DFT results

We ran PET-OMat-S (machine-learned potential) on Cd₅PbS₆ (Cm) (remark: without LO-TO splitting) and found that its highest Γ-point phonon frequency is 279 1/cm.

When HfTiN (Cmmm) is calculated with PW91, the computed energy band gap is 0.0 eV.

We ran DFT (r2SCAN) on Ni₃Sn₂Bi₂ (C2/m) and found that its electronic DOS in a window of about ±0.2 eV centered on the Fermi energy is 0.430 states/eV per atom.

When a nanosheet of W₃S₄Se₂ is calculated with revPBE (remark: doubtful), the electron affinity χ is 3.4 eV.